Computed values

## strontium zinc arsenide (Sr2Zn2As3) [#12], substitutional cadmium on the zinc site (site 1 of 2), 1 in 12
AM05 results
computed highest occupied to lowest unoccupied eigenvalue gap: 0.000 eV

## intermetallic WPt9Cu2 [#123], substitutional cobalt on the copper site, 1 in 8
r2SCAN results
remark: doubtful: two programs disagree under PBEsol
average DOS within approximately ±0.4 eV of the Fermi level: 0.846 states/eV per atom
net spin magnetization integrated over the cell: 3.584 μ_B
maximum atom-resolved spin moment: 2.374 μ_B

## intermetallic CaPtPdGa2 [#119], neutral calcium vacancy, 25-atom cell
r2SCAN results
average DOS within approximately ±0.4 eV of the Fermi level: 0.442 states/eV per atom

## Ti4C3Sb [#194]
MVS results
average DOS within approximately ±0.4 eV of the Fermi level: 0.396 states/eV per atom

## Y5Ge3 [P63/mcm], Ag substituting for Ge, 1 in 12
r2SCAN results
average DOS within approximately ±0.4 eV of the Fermi level: 0.617 states/eV per atom

## molybdenum cobalt silicide (MoCoSi) [#216], (110) surface plane, 3.9 Å film
PET-OMat-S (machine-learned potential) results
specific surface energy: 2.0 J m⁻²

## intermetallic Ti5V7 [#164], (10-10) surface plane, 4.3 Å film
HSE12s results
workfunction: 4.1 eV

## Sc5SbTe5 [#2], neutral antisite antimony on the tellurium sublattice (site 2 of 3), 33-atom cell
LDA results
average DOS within approximately ±0.4 eV of the Fermi level: 0.414 states/eV per atom